Computed values

[HISS] In dangling bond with two As and one O back bonds near the interface between Al2O3 and In-terminated InAs(001), 0.7 Å into the InAs from interface 2, the lower cation-terminated (001) face of InAs against Al2O3, total charge +1, reaction: In-H + H in a bond of the channel → bare In + H2 (remark: one path at one site in one model; not checked against measurements): energy of the initial configuration referenced to the lone neutral dangling bond, a free H2 molecule and a hole at the InAs VBM = -0.18 eV, transition state energy (E_TS) with respect to the isolated neutral DB, gaseous H2 and a hole at the InAs valence band edge = 0.67 eV, energy of the reaction end point, taking the isolated charge-neutral dangling bond plus H2(g) plus a hole at the InAs VBM as zero = -0.94 eV